Simulation summary

1. Ti4GaN2 (P63/mmc), neutral N monovacancy: r2SCAN change in net magnetic moment per vacancy 0.00 μ_B
2. Y2AuSe (Cmcm), neutral Se vacancy: r2SCAN change in net magnetic moment per vacancy 0.00 μ_B